DFT results

r²SCAN+rVV10 run on bare Rh(111), surface Rh atom (bonded to 9 Rh, and to O of the adsorbate; 0.1 Å above the adsorbate-free surface's top heavy atom; one of 3 alike) beside intact adsorbed O3, coverage 1.01 per nm² (remark: at best metastable, as a reacted form is lower) finished: length of the shortest rhodium–rhodium bond = 2.66 Å, largest bond length d(Rh–Rh) = 2.76 Å, interatomic distance of the Rh-O bond (substrate to adsorbate) = 1.97 Å